Simulation summary

Calculations on the reaction Ru(C6H6)(chd)* → Ru(cyclo[CCHCHCHCHCH])(chd)* + H* on Ru(0001) precovered with 7.5 NH per nm² (1.59 nm² cell, chd: 1,3-cyclohexadiene) with harmonic transition-state theory on RPBE//rev-vdW-DF2 (remark: may be too fast, as any rise to the separated fragments isn't counted; the reactant is unbound in this method, so this means little) yield a log10 of the forward rate constant in s⁻¹ (200 °C) of -1.8, a log10 of the forward rate constant in s⁻¹ (300 °C) of 0.6 and a log10 of the forward rate constant in s⁻¹ (400 °C) of 2.3. Calculations on the reaction Mo(N(CH3)2)4* → Mo(CH3NCH2)(N(CH3)2)3* + H* on Mo(110) precovered with 3.4 N(CH3)2 per nm² (cell cross-section 1.75 nm^2) with harmonic transition-state theory on rev-vdW-DF2 (remark: this method missed its lab check on clean surfaces' barriers; the barrier may be too low, as DFT didn't follow the whole path; may be too fast, as any rise to the separated fragments isn't counted) yield a log10 of the forward rate constant in s⁻¹ (200 °C) of 11.9, a log10 of the forward rate constant in s⁻¹ (300 °C) of 12.2, a log10 of the forward rate constant in s⁻¹ (400 °C) of 12.3 and a log10 of the reaction probability per collision from the gas (300 °C, if the layer doesn't block it) of -4.1.